Calculated properties

At the HSE level, a zinc-for-cadmium substitution in Cu<sub>2</sub>CdSiS<sub>2</sub>Se<sub>2</sub> (space group C2) (1 in 4) (remark: doubtful: it includes the strain energy of another functional's geometry) shows a ΔE<sub>sub</sub> of -0.10 eV.
At the vdW-DF-cx level, a nickel-for-germanium substitution in stannite-type Cu<sub>2</sub>ZnGeTe<sub>4</sub> (1 in 4) (remark: doubtful: it includes the strain energy of another functional's geometry) shows a ΔE<sub>sub</sub> of 0.89 eV.
According to MACE-MPA-0 (machine-learned potential), a scandium-for-titanium substitution in intermetallic TiMo<sub>4</sub> (space group R-3m) (1 in 7) has a ΔE<sub>sub</sub> of 0.86 eV.
At the optB88-vdW level, a cadmium-for-calcium substitution in Ca<sub>2</sub>MgPd<sub>4</sub>Sb<sub>3</sub> (calcium magnesium palladium antimonide) (space group P-4m2) (1 in 8) (remark: doubtful: it includes the strain energy of another functional's geometry) shows a ΔE<sub>sub</sub> of 2.42 eV.
At the LDA level, Ni substituting for Ru in RuN2 (space group Pnnm) (1 in 8) (remark: doubtful: it includes the strain energy of another functional's geometry) shows a ΔE<sub>sub</sub> of 0.32 eV.
At the r²SCAN level, a rubidium-for-barium substitution in Ba<sub>3</sub>SrAs (barium strontium arsenide) (space group R-3m) (1 in 21) shows a ΔE<sub>sub</sub> of 0.87 eV.
According to r²SCAN+SOC, As substituting for Sb in Zr6PtSb2 (space group P31m) (1 in 12) has a ΔE<sub>sub</sub> of -0.55 eV.
At the AM05 level, a barium-for-potassium substitution (9-fold site) in Ruddlesden-Popper K<sub>3</sub>Ni<sub>2</sub>F<sub>7</sub> (1 in 6) (remark: not the ground state) shows a ΔE<sub>sub</sub> of -2.57 eV.
According to PET-OMat-S (machine-learned potential), an yttrium-for-vanadium substitution (12-fold site) in V<sub>5</sub>Se<sub>4</sub> (vanadium selenide) (space group I4/m) (1 in 15) has a ΔE<sub>sub</sub> of 1.17 eV.
According to MACE-MPA-0 (machine-learned potential), an yttrium-for-zirconium substitution in Zr<sub>4</sub>RhGe (zirconium rhodium germanide) (space group I422) (1 in 16) has a ΔE<sub>sub</sub> of 0.41 eV.
At the r²SCAN level, Te substituting for Ru in RuAl2 (space group Fddd) (1 in 8) shows a ΔE<sub>sub</sub> of 6.72 eV.
According to r²SCAN, iridium on a lattice site in α-tin (1 in 32) has a ΔE<sub>sub</sub> of 1.38 eV.